Task: estimate the DFT-r2SCAN result for Hf-site vanadium in zircon-type hafnium orthosilicate (spin state with total moment 1 μB for defect charge 0 and 2 μB for defect charge -1) (remark: this method missed its lab check).
Answer: transition level above valence band (0/-1) 2.16 eV and transition level below conduction band (0/-1) 3.83 eV

Q: What does DFT-HSE06 give for Au_Ti in tetragonal lead titanium oxide (space group P4mm, #99) (remark: spin-orbit coupling matters here, and is left out; less sure for a partly filled d or f shell; a charge may not be stable; the host's gap is unsure)?
A: The transition level above valence band (+1/0) is 0.23 eV, the transition level below conduction band (+1/0) is 2.88 eV, the transition level above valence band (0/-1) is 0.29 eV and the transition level below conduction band (0/-1) is 2.83 eV.

Task: estimate the DFT-r2SCAN result for a Ca_Al-V_Al pair in wurtzite aluminum nitride (space group P63mc, #186) (spin-polarized, total moment 2 μB at charge state -2 and 1 μB at charge state -3, not the lowest-energy structure but a metastable one at charge state -2) (remark: the pair isn't bound at some charges; this method missed its lab check).
Answer: transition level above valence band (-2/-3) 2.14 eV and transition level below conduction band (-2/-3) 2.77 eV

Q: What does DD-r2SCAN give for C_Si in beta-silicon nitride (spin state with total moment 0 μB for defect charge -2 and 1 μB for defect charge -3) (remark: one charge is never the lowest (negative U))?
A: The transition level above valence band (-2/-3) is 5.80 eV and the transition level below conduction band (-2/-3) is 1.15 eV.

Q: What does G0W0@r2SCAN + r2SCAN relaxation energies give for Re_Y in YAG (yttrium aluminum garnet) (space group Ia-3d, #230) (remark: spin-orbit coupling matters here, and is left out; less sure for a partly filled d or f shell; the host's gap may be too narrow; not converged with the cell's size; not checked against measurements)?
A: The transition level above valence band (+1/0) is 4.54 eV.

Q: What does DFT-HSE06 give for a Si_As-V_Ga pair in ZB gallium(III) arsenide (spin state with total moment 0 μB for defect charge -2 and 1 μB for defect charge -3) (remark: the pair isn't bound at some charges)?
A: The transition level above valence band (-2/-3) is 1.16 eV and the transition level below conduction band (-2/-3) is 0.19 eV.

Q: What does r2SCAN+rVV10 give for isolated S adatom on an unsupported 1T-PtSe2 monolayer (remark: the carrier is lower when delocalised; such values missed their lab check)?
A: The transition level above valence band (0/-1) is 2.16 eV, the transition level below conduction band (0/-1) is -0.59 eV and the transition level relative to the vacuum level (0/-1) is -3.79 eV.

Q: What does DD-RSH-CAM give for Nb on Zn's site in zinc-blende ZnS (space group F-43m) (remark: less sure for a partly filled d or f shell)?
A: The transition level above valence band (+3/+2) is 0.50 eV, the transition level below conduction band (+3/+2) is 3.59 eV, the transition level above valence band (+2/+1) is 1.04 eV, the transition level below conduction band (+2/+1) is 3.05 eV, the transition level above valence band (+1/0) is 3.14 eV and the transition level below conduction band (+1/0) is 0.95 eV.

Q: What does DD-PBE0 on r2SCAN geometries give for an extra Ag atom in amorphous GeSe2 (mean over cells' lowest sites) (remark: not checked against measurements; a learned potential made the glass; the guest binds to a flaw of the glass in some cells; a charge between them is left out, as it didn't stay on the guest)?
A: The transition level above valence band (+1/-1) is 0.91 eV.

Task: estimate the DFT-HSE06 result for Br on O's site in rhombohedral BaTiO3 (space group R3m) (remark: the host's gap is unsure; this method missed its lab check).
Answer: transition level above valence band (+1/0) 3.96 eV and transition level below conduction band (+1/0) 0.20 eV

Q: What does r2SCAN+rVV10 with spin–orbit coupling give for isolated In adatom on an unsupported 1T-SnSe2 monolayer (remark: a shallow level, mostly set by the cell's size; depends on the cell's size; such values missed their lab check)?
A: The transition level above valence band (+1/0) is 0.73 eV, the transition level below conduction band (+1/0) is 0.34 eV and the transition level relative to the vacuum level (+1/0) is -5.56 eV.

Task: estimate the r2SCAN+rVV10 with spin–orbit coupling result for isolated Si adatom on an unsupported 1T-HfS2 monolayer (remark: such values missed their lab check).
Answer: transition level above valence band (0/-1) 2.20 eV, transition level below conduction band (0/-1) -0.64 eV and transition level relative to the vacuum level (0/-1) -4.44 eV